Computed values

Pt3Al [I4/mcm] by r2SCAN => a-axis lattice constant 5.468 angstrom, c lattice constant 7.896 angstrom